Simulation summary

Task: estimate the r²SCAN+rVV10 with HSE06 band edges result for the RbTbSe₂(0001) (R3̄m)/ZnSnAs₂(110) (I4̄2d) heterojunction (remark: 4f levels left out).
Answer: valence band offset ΔEv (positive if lower in ZnSnAs₂) 0.263 eV and conduction band offset ΔEc (positive if lower in ZnSnAs₂) 2.16 eV